DFT results

tetragonal CaRuO4 [I4_1/a, #88], ε_biax = -1% in the (001) plane by HSE06 => lattice strain perpendicular to the (001) planes 0.868 %